Computed values

- α-quartz silica, H(i)-As(Si) associate, net magnetization 0 μB (q = 0), 1 μB (q = -1): r2SCAN (remark: it has rearranged away from the named sites; one charge is never the lowest (negative U); one vibration describes it poorly; from an extrapolated curve; such values missed their lab check) Huang Rhys factor (charge -1, from the geometry of charge 0) 110